Al1 Mn1 Ni14 (P4/mmm, tetragonal) by DFT (r2SCAN) => free-carrier plasma frequency 5.07 eV, RMS Fermi velocity 2.96 ×10⁵ m/s, ρ·λ 8.75 ×10⁻¹⁶ Ω m², minimum plasma energy ħω_p 4.91 eV, largest principal value of ωp 5.14 eV, figure of merit ρλ along the optimal transport axis 8.24 ×10⁻¹⁶ Ω m²
Ag5 Y2 Zn12 (R-3m, rhombohedral) by DFT (r2SCAN) => free-carrier plasma frequency 4.51 eV, RMS Fermi velocity 6.25 ×10⁵ m/s, ρ·λ 16.3 ×10⁻¹⁶ Ω m², minimum plasma energy ħω_p 4.32 eV, largest principal value of ωp 4.88 eV, figure of merit ρλ along the optimal transport axis 14.2 ×10⁻¹⁶ Ω m²